Computed values

Q: What does RPBE on r2SCAN+rVV10 geometries give for an MFM capacitor at V = 0 (film: Pca21 HfO2 (001), both electrodes: Mo (110)) (8 cation planes thick, bcc Mo strained to fit the film, abrupt single-domain model, polarization counted from cubic fluorite, with 1 O removed for each outermost cation at its top interface) (remark: not checked against measurements)?
A: The ferroelectric modulation of the two-interface mean electron barrier (P↑ minus P↓) is -0.79 eV.

Task: estimate the RPBE on r2SCAN+rVV10 geometries result for a polar orthorhombic Hf0.5Zr0.5O2(111) thin film (space group Pca2_1) with rhodium (111) top and bottom electrodes shorted together (6 cation planes thick, ordered alloy, fcc Rh strained to fit the film, abrupt single-domain model, polarization counted from cubic fluorite, with 1/2 O removed and 1/2 N added for each outermost cation at its top interface) (remark: not checked against measurements).
Answer: ferroelectric modulation of the two-interface mean electron barrier (P↑ minus P↓) -0.14 eV and energy per unit area for upward polarization relative to downward -0.04 J m⁻²